Q: What does rev-vdW-DF2 give for a 2D form of Sn3S4Se2 in No. 12 (1L nanosheet)?
A: The ionization potential is 6.34 eV.

Q: What does MS2 give for a (110) slab of NbBiO4 in No. 36 (thickness t = 3.8 Å)?
A: The ionization potential is 7.08 eV.

Task: estimate the PBEsol result for a (11-20) slab of ordered Hg0.4Zn0.6Te in No. 160 (thickness t = 6.6 Å).
Answer: ionization potential 5.10 eV

Task: estimate the r2SCAN result for a (010) surface slab of SnPbCa2O6 (with a thickness of about 12 Å, orientation given in the ordered crystal's own axes).
Answer: ionization potential 6.43 eV